## Cl-terminated Si(100)-(2×1) (one Cl per dimer atom), O atom (in C4H8O; bonded to C, and to Si of the surface) of reacted butanal (inserted into a surface Si-Si bond), coverage 0.85 per nm²
HSE06 ΔSCF on r2SCAN+rVV10 geometries results
remark: not checked against measurements; other products may be lower
core-level O 1s binding-energy shift (relative to O bonded to C in gaseous butanal): -1.05 eV

## amorphous SiO2 with 4.1 OH per nm², inhibitor layer of butylphosphonic acid (bound by BuPO3H2 + OH* → PC4H10O3* + H2O), 1.45 nm² cell, 0.7 molecules per nm²
r2SCAN+rVV10 results
remark: one patch of a glass that a learned potential made; the reference surface relaxed to a lower form; the slab has a lower form
mean O-Si bond length to the surface: 1.64 Å
mean net Bader charge of the largest adsorbed fragment per molecule: -0.83 e
change in the cell's dipole moment from the uninhibited surface (positive if its positive end points outward): 0.11 e Å

## thermal-mode ALD of NiAl, step 1 NiCl2, step 2 Al(C2H5)3, on the NiAl(110) growth surface with both Al and Ni in the terminating layer, doses: 10 Pa for 2 s then 100 Pa for 10 s, with 5 s purges
a mean-field microkinetic model on RPBE//rev-vdW-DF2 (worse than guessing on published processes) results
remark: this model missed its lab check; growth from the precursor alone may be false; no growth of NiAl; that may be false, as this functional puts deposition too far uphill; not yet steady
net Al GPC at 200 °C: 0.00 atoms/nm²
net Ni GPC at 200 °C: 0.00 atoms/nm²

## Al/V co-substituted anatase TiO2 with 1 Al and 1 V on the Ti sublattice per 8 f.u., lowest arrangement found, stress-free, space group P2, the ideal anatase cell's axes a ≤ b, single domain at 0 K and fixed strain
PBEsol results
remark: the same calculation in r2SCAN+rVV10 missed its lab check; a very soft mode makes the permittivity uncertain along one axis; functionals disagree on whether it's polar; the cell is polar, so this may be a frozen ferroelectric's response
lowest principal static dielectric constant: 33.9
intermediate principal static relative permittivity: 96.8
highest principal value of the static permittivity tensor: 147

## a-Si3N4 slab terminated by NH2 (4.3 nm⁻²) and NH (4.3 nm⁻²), (benzene)(1,3-cyclohexadiene)ruthenium adsorbed on a full inhibitor layer of acetic acid (bound by AcOH + NH2* → C2H3O2* + NH3; 4.3 per nm²), less one molecule per cell,, 1.16 nm² cell
rev-vdW-DF2//r2SCAN+rVV10 results
remark: not checked against measurements; one patch of a glass that a learned potential made; the slab has a lower form
adsorption energy of the intact molecule, negative when bound: -0.72 eV

## C [#227], v_C, net spin 0 μB at charge 0 and 1 μB at charge -1, in a metastable form at charge -1
HSE06 results
remark: the spin is unsure; may be a broken-symmetry spin state; such values missed their lab check
free-to-bound emission linewidth at 0 K (electron capture in charge state 0): 0.21 eV
free-to-bound emission linewidth at 0 K (hole capture in charge state -1): 0.24 eV

## Ta [#229], Si randomly substituted for Ta, 12.0 per 100 lattice sites
LDA on PBEsol geometries results
g(EF), electronic density of states per atom at the Fermi level: 0.93 states/(eV atom)

## Ti(CH3CH(CH3)O)N adsorbed on N/Ti-terminated TiN(100)
r2SCAN+rVV10//rev-vdW-DF2 results
remark: the same calculation in rev-vdW-DF2 missed its lab check
formation energy referenced to solid Ti and gas-phase CH4, H2O, NH3 and H2: 0.68 eV